La$_4$RuPd$_2$ (space group C2/m) was studied in r2SCAN, where its rigidity modulus equals 16.8 GPa, its Young modulus equals 45.5 GPa, its Poisson ratio (ν) equals 0.35, its ρ equals 7.31 g/cm3, its incompressibility K equals 50.1 GPa and its universal anisotropic index equals 1.1.
MgGaAlTe$_4$ (space group I$\bar{4}$) was studied in r2SCAN+rVV10, where its average Mg Bader charge equals 1.59 e, its average Ga Bader charge equals 0.71 e, its average Al Bader charge equals 1.98 e and its average Te Bader charge equals -1.07 e.
Within r2SCAN, Y$_3$MgAg (space group Cmcm) is found to have a rigidity modulus of 25.2 GPa, a Young modulus of 64.8 GPa, a Poisson ratio (ν) of 0.28, a ρ of 4.85 g/cm3, an incompressibility K of 49.9 GPa and a universal anisotropic index of 0.51.
Within HSE06, Bi$_2$O$_2$(SeO$_4$) (space group Ccce) is found to have a theoretical band gap E$_g$ of 3.53 eV.
Within r2SCAN, Ir-193 Mossbauer data on Nb$_2$IrB$_2$ (space group P4/mbm) is found to have an Ir isomer shift relative to Ir metal of 0.90 mm/s.
Within r2SCAN, TbAgPb (space group P6$_3$mc) is found to have a mean Bader atomic volume of terbium of 19.3 Å3, a mean Bader atomic volume of silver of 23.8 Å3 and a mean Bader atomic volume of lead of 31.3 Å3.
Ti$_3$W(PO$_4$)$_6$ (space group R3) was studied in r2SCAN, where its elastic tensor component C$_{15}$ equals -2.0 GPa.
ScCr2B6 (space group P6/mmm) was studied in r2SCAN, where its electronic density of states at the Fermi level N(E$_F$) equals 0.20 per eV per atom.
TaO$_2$I (space group Cmcm) was studied in HSE06, where its theoretical minimum direct energy gap equals 1.85 eV, its theoretical energy gap including spin-orbit interaction equals 1.52 eV and its theoretical smallest direct gap including spin–orbit coupling (SOC) equals 1.68 eV.
Within r2SCAN, Ag4Au3Sn (space group Immm) is found to have a theoretical energy gap including spin-orbit interaction of 0.00 eV.
Cs$_2$SeF$_6$ (space group P$\bar{3}$m1) was studied in r2SCAN, where its ab-plane hole mass equals 11 m₀.
Within r2SCAN, Ti4GaSi (space group P4/mcc) is found to have an absorptive part of the interband relative permittivity at 3 eV of 12 and an absorptive part of the interband relative permittivity at 5 eV of 10.